Calculated properties

Sr$_2$Sb$_2$O$_7$ (No. 74), gap: G0W0 by the Bethe-Salpeter equation (on r2SCAN's bands) => S$_1$ exciton binding energy (BSE) 0.406 eV, E(first bright exciton) − E(S$_1$) 269 meV, energy spacing from the lowest singlet exciton (S$_1$) to the first nondark one 145 meV, exciton singlet–triplet splitting 87.0 meV
Na$_2$Ba$_3$(CN$_2$)$_4$ (No. 14) by the Bethe-Salpeter equation (on r2SCAN's bands) => S$_1$ exciton binding energy (BSE) 1.221 eV, exciton singlet–triplet splitting 76.7 meV, oscillator strength of the first bright exciton along its strongest polarization direction 0.375 per nm³, total oscillator strength of the first bright excitonic transition 0.12 per nm³, energy spacing from the lowest singlet exciton (S$_1$) to the first nondark one 567 meV, E(first bright exciton) − E(S$_1$) 1146 meV
karrooite (MgTi$_2$O$_5$) by the Bethe-Salpeter equation (on r2SCAN's bands) => S$_1$ exciton binding energy (BSE) 0.710 eV, exciton singlet–triplet splitting 36.2 meV, oscillator strength of the first bright exciton along its strongest polarization direction 6.9 per nm³, total oscillator strength of the first bright excitonic transition 2.29 per nm³, energy spacing from the lowest singlet exciton (S$_1$) to the first nondark one 186 meV, E(first bright exciton) − E(S$_1$) 186 meV
Sc4In2O9 (P-1), gap: G0W0 by the Bethe-Salpeter equation (on r2SCAN's bands) => S$_1$ exciton binding energy (BSE) 0.393 eV, E(first bright exciton) − E(S$_1$) 78 meV, energy spacing from the lowest singlet exciton (S$_1$) to the first nondark one 78 meV, total oscillator strength of the first bright excitonic transition 0.264 per nm³, oscillator strength of the first bright exciton along its strongest polarization direction 0.8 per nm³, exciton singlet–triplet splitting 57.9 meV
wolframite-type ZnWO$_4$, gap: HSE06 by the Bethe-Salpeter equation (on r2SCAN's bands) => S$_1$ exciton binding energy (BSE) 0.509 eV, E(first bright exciton) − E(S$_1$) 0.000 meV, energy spacing from the lowest singlet exciton (S$_1$) to the first nondark one 0.000 meV, total oscillator strength of the first bright excitonic transition 0.53 per nm³, oscillator strength of the first bright exciton along its strongest polarization direction 1.6 per nm³, exciton singlet–triplet splitting 212.5 meV
Ta$_2$O$_3$(TeO$_3$)$_2$ (No. 14) by the Bethe-Salpeter equation (on r2SCAN's bands) => S$_1$ exciton binding energy (BSE) 0.686 eV, exciton singlet–triplet splitting 122.7 meV, oscillator strength of the first bright exciton along its strongest polarization direction 0.6 per nm³, total oscillator strength of the first bright excitonic transition 0.20 per nm³, energy spacing from the lowest singlet exciton (S$_1$) to the first nondark one 44 meV, E(first bright exciton) − E(S$_1$) 103 meV
BaCe(PO$_4$)$_2$ (No. 12) by the Bethe-Salpeter equation (on r2SCAN's bands) => S$_1$ exciton binding energy (BSE) 1.389 eV, exciton singlet–triplet splitting 41.7 meV, oscillator strength of the first bright exciton along its strongest polarization direction 0.3 per nm³, total oscillator strength of the first bright excitonic transition 0.11 per nm³, energy spacing from the lowest singlet exciton (S$_1$) to the first nondark one 290 meV, E(first bright exciton) − E(S$_1$) 327 meV
ZnCl$_2$ (No. 122), gap: HSE06 by the Bethe-Salpeter equation (on r2SCAN's bands) => S$_1$ exciton binding energy (BSE) 0.873 eV, E(first bright exciton) − E(S$_1$) 0.000 meV, energy spacing from the lowest singlet exciton (S$_1$) to the first nondark one 0.000 meV, total oscillator strength of the first bright excitonic transition 3.33 per nm³, oscillator strength of the first bright exciton along its strongest polarization direction 10.0 per nm³, exciton singlet–triplet splitting 217.7 meV
olivine-type Mg$_2$SnS$_4$ by the Bethe-Salpeter equation (on r2SCAN's bands) => S$_1$ exciton binding energy (BSE) 0.305 eV, oscillator strength of the first bright exciton along its strongest polarization direction 0.9 per nm³, total oscillator strength of the first bright excitonic transition 0.30 per nm³, energy spacing from the lowest singlet exciton (S$_1$) to the first nondark one 36 meV, E(first bright exciton) − E(S$_1$) 36 meV
Ba$_2$Mg$_3$H$_{10}$ (No. 12) by the Bethe-Salpeter equation (on r2SCAN's bands) => S$_1$ exciton binding energy (BSE) 0.554 eV, exciton singlet–triplet splitting 178.0 meV, oscillator strength of the first bright exciton along its strongest polarization direction 2.3 per nm³, total oscillator strength of the first bright excitonic transition 0.78 per nm³, energy spacing from the lowest singlet exciton (S$_1$) to the first nondark one 0.000 meV, E(first bright exciton) − E(S$_1$) 0.000 meV
scheelite-type CaZnF$_4$ by the Bethe-Salpeter equation (on r2SCAN's bands) => S$_1$ exciton binding energy (BSE) 2.164 eV, exciton singlet–triplet splitting 481.6 meV, oscillator strength of the first bright exciton along its strongest polarization direction 2.1 per nm³, total oscillator strength of the first bright excitonic transition 0.71 per nm³, energy spacing from the lowest singlet exciton (S$_1$) to the first nondark one 112 meV, E(first bright exciton) − E(S$_1$) 112 meV
Y$_4$In$_4$O$_{11}$ (No. 1) by the Bethe-Salpeter equation (on r2SCAN's bands) => S$_1$ exciton binding energy (BSE) 0.312 eV, exciton singlet–triplet splitting 480.4 meV, oscillator strength of the first bright exciton along its strongest polarization direction 3.2 per nm³, total oscillator strength of the first bright excitonic transition 1.05 per nm³, energy spacing from the lowest singlet exciton (S$_1$) to the first nondark one 0.000 meV, E(first bright exciton) − E(S$_1$) 0.000 meV
scheelite-type BaMoO$_4$, gap: HSE06 by the Bethe-Salpeter equation (on r2SCAN's bands) => S$_1$ exciton binding energy (BSE) 2.175 eV, E(first bright exciton) − E(S$_1$) 361 meV, energy spacing from the lowest singlet exciton (S$_1$) to the first nondark one 165 meV, total oscillator strength of the first bright excitonic transition 0.35 per nm³, oscillator strength of the first bright exciton along its strongest polarization direction 1.0 per nm³, exciton singlet–triplet splitting 326.2 meV
TlZrF5 (P21/c) by the Bethe-Salpeter equation (on r2SCAN's bands) => S$_1$ exciton binding energy (BSE) 1.038 eV, exciton singlet–triplet splitting 897.4 meV, oscillator strength of the first bright exciton along its strongest polarization direction 11.6 per nm³, total oscillator strength of the first bright excitonic transition 3.85 per nm³, energy spacing from the lowest singlet exciton (S$_1$) to the first nondark one 0.000 meV, E(first bright exciton) − E(S$_1$) 0.000 meV
Rb$_4$MgCl$_6$ (No. 167) by the Bethe-Salpeter equation (on r2SCAN's bands) => S$_1$ exciton binding energy (BSE) 0.990 eV, exciton singlet–triplet splitting 115.5 meV, oscillator strength of the first bright exciton along its strongest polarization direction 5.4 per nm³, total oscillator strength of the first bright excitonic transition 3.59 per nm³, energy spacing from the lowest singlet exciton (S$_1$) to the first nondark one 41 meV, E(first bright exciton) − E(S$_1$) 41 meV
Cs2TiGe3O9 (P63/m) by the Bethe-Salpeter equation (on r2SCAN's bands) => S$_1$ exciton binding energy (BSE) 1.479 eV, exciton singlet–triplet splitting 177.4 meV, oscillator strength of the first bright exciton along its strongest polarization direction 0.5 per nm³, total oscillator strength of the first bright excitonic transition 0.16 per nm³, energy spacing from the lowest singlet exciton (S$_1$) to the first nondark one 154 meV, E(first bright exciton) − E(S$_1$) 265 meV
TlThF$_5$ (No. 14) by the Bethe-Salpeter equation (on r2SCAN's bands) => S$_1$ exciton binding energy (BSE) 1.260 eV, exciton singlet–triplet splitting 636.8 meV, oscillator strength of the first bright exciton along its strongest polarization direction 10.1 per nm³, total oscillator strength of the first bright excitonic transition 3.36 per nm³, energy spacing from the lowest singlet exciton (S$_1$) to the first nondark one 0.000 meV, E(first bright exciton) − E(S$_1$) 0.000 meV
tetragonal Mg$_2$CoH$_5$ by the Bethe-Salpeter equation (on r2SCAN's bands) => S$_1$ exciton binding energy (BSE) 0.209 eV, exciton singlet–triplet splitting 239.2 meV, energy spacing from the lowest singlet exciton (S$_1$) to the first nondark one 34 meV, E(first bright exciton) − E(S$_1$) 34 meV
double perovskite Ba$_2$InSbO$_6$ by the Bethe-Salpeter equation (on r2SCAN's bands) => S$_1$ exciton binding energy (BSE) 0.160 eV, exciton singlet–triplet splitting 9.7 meV, energy spacing from the lowest singlet exciton (S$_1$) to the first nondark one 160 meV
NaSr$_2$NdTi$_4$O$_{12}$ (No. 111) by the Bethe-Salpeter equation (on r2SCAN's bands) => S$_1$ exciton binding energy (BSE) 0.388 eV, exciton singlet–triplet splitting 16.0 meV, energy spacing from the lowest singlet exciton (S$_1$) to the first nondark one 247 meV
dolomite-type BaTi(BO$_3$)$_2$ by the Bethe-Salpeter equation (on r2SCAN's bands) => S$_1$ exciton binding energy (BSE) 1.202 eV, E(first bright exciton) − E(S$_1$) 417 meV, energy spacing from the lowest singlet exciton (S$_1$) to the first nondark one 417 meV, total oscillator strength of the first bright excitonic transition 0.30 per nm³, oscillator strength of the first bright exciton along its strongest polarization direction 0.5 per nm³, exciton singlet–triplet splitting 62.4 meV
Sr2H2Te (I4/mmm) by the Bethe-Salpeter equation (on r2SCAN's bands) => S$_1$ exciton binding energy (BSE) 0.223 eV, energy spacing from the lowest singlet exciton (S$_1$) to the first nondark one 0.000 meV
NaCl-type BaPo by the Bethe-Salpeter equation (on r2SCAN's bands) => S$_1$ exciton binding energy (BSE) 0.153 eV, oscillator strength of the first bright exciton along its strongest polarization direction 1.6 per nm³, total oscillator strength of the first bright excitonic transition 1.59 per nm³, energy spacing from the lowest singlet exciton (S$_1$) to the first nondark one 8 meV, E(first bright exciton) − E(S$_1$) 8 meV
Ag$_3$Ta$_7$O$_{19}$ (No. 176) by the Bethe-Salpeter equation (on r2SCAN's bands) => S$_1$ exciton binding energy (BSE) 0.294 eV, exciton singlet–triplet splitting 11.4 meV, energy spacing from the lowest singlet exciton (S$_1$) to the first nondark one 0.000 meV, E(first bright exciton) − E(S$_1$) 212 meV
In2C4As2N2H16S7 (C2/c) by the Bethe-Salpeter equation (on r2SCAN's bands) => S$_1$ exciton binding energy (BSE) 0.898 eV, exciton singlet–triplet splitting 397.4 meV, energy spacing from the lowest singlet exciton (S$_1$) to the first nondark one 41 meV
Ba3(AsO4)2 (R-3m) by the Bethe-Salpeter equation (on r2SCAN's bands) => S$_1$ exciton binding energy (BSE) 1.150 eV, exciton singlet–triplet splitting 461.3 meV, oscillator strength of the first bright exciton along its strongest polarization direction 0.3 per nm³, total oscillator strength of the first bright excitonic transition 0.18 per nm³, energy spacing from the lowest singlet exciton (S$_1$) to the first nondark one 0.000 meV, E(first bright exciton) − E(S$_1$) 0.000 meV
MgBe$_2$N$_2$ (No. 164) by the Bethe-Salpeter equation (on r2SCAN's bands) => S$_1$ exciton binding energy (BSE) 0.249 eV, oscillator strength of the first bright exciton along its strongest polarization direction 2.8 per nm³, total oscillator strength of the first bright excitonic transition 1.87 per nm³, energy spacing from the lowest singlet exciton (S$_1$) to the first nondark one 0.000 meV, E(first bright exciton) − E(S$_1$) 0.000 meV
Ga$_2$C$_4$As$_2$N$_2$H$_{16}$Se$_7$ (No. 15) by the Bethe-Salpeter equation (on r2SCAN's bands) => S$_1$ exciton binding energy (BSE) 0.570 eV, energy spacing from the lowest singlet exciton (S$_1$) to the first nondark one 57 meV, exciton singlet–triplet splitting 237.1 meV
YNaP4O12 (C2/c, no. 15) by the Bethe-Salpeter equation (on r2SCAN's bands) => S$_1$ exciton binding energy (BSE) 1.033 eV, exciton singlet–triplet splitting 75.7 meV, oscillator strength of the first bright exciton along its strongest polarization direction 1.19 per nm³, total oscillator strength of the first bright excitonic transition 0.40 per nm³, energy spacing from the lowest singlet exciton (S$_1$) to the first nondark one 237 meV, E(first bright exciton) − E(S$_1$) 475 meV
RbScO$_2$ (No. 194), gap: G0W0 by the Bethe-Salpeter equation (on r2SCAN's bands) => S$_1$ exciton binding energy (BSE) 0.762 eV, E(first bright exciton) − E(S$_1$) 45 meV, energy spacing from the lowest singlet exciton (S$_1$) to the first nondark one 45 meV, total oscillator strength of the first bright excitonic transition 1.44 per nm³, oscillator strength of the first bright exciton along its strongest polarization direction 2.2 per nm³, exciton singlet–triplet splitting 173.4 meV
K2GeTe4 (P21/c) by the Bethe-Salpeter equation (on r2SCAN's bands) => S$_1$ exciton binding energy (BSE) 0.421 eV, energy spacing from the lowest singlet exciton (S$_1$) to the first nondark one 158 meV, offset of the lowest optically bright exciton above S$_1$ 158 meV
aragonite-type PbCO$_3$ by the Bethe-Salpeter equation (on r2SCAN's bands) => S$_1$ exciton binding energy (BSE) 0.455 eV, exciton singlet–triplet splitting 102.7 meV, energy spacing from the lowest singlet exciton (S$_1$) to the first nondark one 0.000 meV, E(first bright exciton) − E(S$_1$) 276 meV